Computed values

SnGe2Se6 [C2/m], on the lattice of SnPt2Se6 by rVV10 -> calculated E_gap 0.00 eV
Cd3Pt2Au [P4/mmm] by HSE -> calculated E_gap 0.00 eV
BiGaO3 [Cm], at 6 GPa by HISS -> calculated E_gap 3.68 eV
VNbCSn [P-3m1, No. 164] by PBEsol+SOC -> calculated E_gap 0.00 eV